First-principles data

C₄H₂OS₄ (P2₁/c) was studied in r2SCAN+rVV10, where its number of electrons in occupied 3p states per S atom equals 3.8 and its band center ε_3p − E_VBM of occupied S states equals -4.09 eV.
Within r2SCAN+U, Al₃CrO₆ (R3) is found to have an E(VB) − E(VB−1) in the spin channel of the valence-band maximum of 0.02 eV.
Within HSE06, C₁₆H₁₁NO₂ (P-1) is found to have a computed Eg^dir of 3.24 eV and a computed band gap with SOC of 3.11 eV.
Within HSE06, Cs3NaBe2H8 (P-3m1) is found to have a computed Eg^dir of 5.41 eV and a computed band gap with SOC of 5.31 eV.